Within r²SCAN, an As–F defect pair (AsN–FN) in wurtzite gallium mononitride [P6_3mc] (net spin 0 μB at charge +2 and 1 μB at charge +1, in a metastable form at charge +2) (remark: one charge is never the lowest (negative U)) is found to have a configuration-coordinate difference ΔQ between the q = +2 and q = +1 equilibrium geometries of 4.47 amu^½ Å and a peak atomic displacement for the +2/+1 charge-state pair of 0.58 Å.
Within rev-vdW-DF2, SiH3CH3 adsorbed on Si-terminated tetragonal WSi2(112) precovered with 4.0 N(CH3)2 per nm² (1.24 nm² cell) (remark: this method missed its lab check on clean surfaces) is found to have an adsorption energy, with more negative values meaning stronger binding of -0.29 eV and an adsorption energy difference from the bare surface (positive if weaker) of 0.02 eV.
Within transition-state theory on HSE06-D3(BJ)//r²SCAN+rVV10, the reaction CH3(g) + H* → CH4(g) (abstraction by a radical) at a surface N adatom on H-passivated InN(0001) (2×2) surface with N adatoms (1.30 nm² cell) (remark: r2SCAN+rVV10 missed its lab check on barriers; a higher saddle may lie on the way; the barrier may be largely the molecule's release from another site) is found to have a log rate (base 10, s⁻¹ per free site) with the gas at 1 Torr as the initial state, at 400 °C of 1.6, a log rate (base 10, s⁻¹ per free site) with the gas at 1 Torr as the initial state, at 550 °C of 2.1 and a log rate (base 10, s⁻¹ per free site) with the gas at 1 Torr as the initial state, at 700 °C of 2.4.
an isolated pair of neutral Tc and Re atoms (lowest electronic state found, head-on collision, by centre-of-mass energy) was studied in scalar-relativistic CCSD(T) (remark: not checked against measurements; lacks spin-orbit coupling, which matters here), where its minimum interatomic separation R_min in a collision at 30 eV equals 1.374 Å.
Within transition-state theory with Eckart tunneling on ωB97M-V//ωB97X-D3(BJ), the gas-phase oxidative-addition pathway from Pt(PF3)3 + CH4 to PtH(CH3)(PF3)3 (remark: this method missed its lab check on rates; may be far slower at low pressure) is found to have a log10 k_HPL at 100 °C (k in cm³/molecule/s) of -31.0, a log10 k_HPL at 200 °C (k in cm³/molecule/s) of -27.2, a log10 k_HPL at 300 °C (k in cm³/molecule/s) of -24.6 and a log10 k_HPL at 400 °C (k in cm³/molecule/s) of -22.8.
the splitting of the silicon–oxygen bond in SiF3-OH by the joint action of H3PO4 and the H3O⁺ cation in water (3 further explicit waters, etchant at 1 mol/L, its parts already together, associative path) was studied in r²SCAN-D4/SMD//B3LYP-D4 (remark: this method missed its lab check), where its Gibbs free energy of association of the separated reactants into the reactant complex at 25 °C equals 25.8 kJ/mol, its relative Gibbs energy of TS1 (Si-O formation, 25 °C, separated reactants taken as zero) equals 38.1 kJ/mol, its free-energy difference at 25 °C (first intermediate, an adduct, minus separated reactants) equals 13.7 kJ/mol, its relative Gibbs energy of TS2 (hydrogen transfer, 25 °C, separated reactants as zero) equals 37.2 kJ/mol, its second-intermediate free energy referenced to the free reactants (adduct, 25 °C) equals 23.4 kJ/mol and its Gibbs free energy of TS3 (Si-O bond cleavage and H transfer) relative to the separated reactants at 25 °C equals 52.6 kJ/mol.
O vacancy in the vicinity of the a-SiO2/a-La2O3 interface (1.2 Å into the amorphous SiO2 from interface 1, total charge +1, reaction: Si-H-Si → Si-Si + H on a nearby anion) was studied in r²SCAN (remark: one path at one site in one model; an end point may not be fully relaxed; the path dips below its end; the products have a lower arrangement; only H's modes are counted; not checked against measurements), where its zero-point energy of the transition state minus that of the reactant state, with hydrogen equals -0.067 eV, its ZPE correction to E_a,fwd with D in place of H equals -0.048 eV, its ZPE correction to the reverse activation energy (H) equals -0.147 eV, its zero-point energy correction to the reverse barrier for deuterium equals -0.104 eV, its ZPE correction to the reaction energy (H) equals 0.080 eV and its ZPE correction to the reaction energy (D) equals 0.057 eV.
Within optB88-vdW//rev-vdW-DF2, CH3CHOH on Ru(0001) with 11.8 preadsorbed F atoms per nm² (1.02 nm² cell) (remark: the same calculation in rev-vdW-DF2 missed its lab check on clean surfaces; includes a transfer of charge that depends on the cell, and is probably overstated) is found to have a ΔE_f (vs. CH4(g), H2O(g), H2(g)) of 0.42 eV.
gaseous PH2(NEtMe) (name: (ethylmethylamino)phosphine) was studied in binary-encounter-Bethe (BEB) theory on G0W0 levels//ωB97X-D3(BJ) (remark: not checked against measurements), where its electron energy at the ionization cross section maximum equals 70 eV.
Within transition-state theory on RPBE with r²SCAN+rVV10's prefactor, a single Bi adatom at an A step (with a square microfacet) of Al(111) (remark: the same calculation in r2SCAN+rVV10 missed its lab check on barriers) is found to have a terrace hopping rate per path at 25 °C of 1.7e+09 s⁻¹, a terrace hopping rate per path at 100 °C of 6.5e+09 s⁻¹ and a terrace hopping rate per path at 250 °C of 3e+10 s⁻¹.
monolayer GaS on a polar monolayer of α-In2Se3-type Ga2Te3 (2×2 on √3×√3 cells, rotated by 30°, the polar layer strained to fit, the polar layer's dipole towards GaS, which lies on its fourfold side) was studied in HSE06 on r²SCAN+rVV10 geometries (remark: not checked against measurements), where its valence band maximum relative to the vacuum above (at 0.47 of the way from Γ to K in the supercell's folded zone) equals -4.733 eV, its VBM weight on layer 1 from the bottom equals 100 %, its VBM weight on layer 2 from the bottom equals 0.00 %, its conduction band minimum relative to the vacuum above, at M in the supercell's folded zone equals -3.938 eV, its fraction of the CBM probability density in layer 1 from the bottom equals 100 % and its fraction of the CBM probability density in layer 2 from the bottom equals 0.00 %.
Within harmonic transition-state theory on RPBE//rev-vdW-DF2, the reaction Rh(CH2CHCH2)(CO)2* → Rh(CO)2* + CH2CHCH2* on Si-terminated MnP-type RhSi(011) (axes b < a < c) precovered with 12.6 H per nm² (1.58 nm² cell) (remark: the surface itself rearranges; the layer rearranges into a higher form than its reference, and a lower one may exist; only an estimate, as no saddle converged; may be too fast, as any rise to the separated fragments isn't counted) is found to have a log10 of the reactive sticking coefficient at 300 °C, neglecting site blocking by the layer of -13.2.